Calculated properties

crystal & symmetry & method & result \\
\hline
LiMgPtSn & F-43m & isotropic Eliashberg theory in PBEsol & isotropic Migdal–Eliashberg critical temperature 0.0 K \\
TaNbSe$_2$Cl$_2$ & P3m1, No. 156 & optB86b-vdW & ΔH$_f$ -1.15 eV/atom \\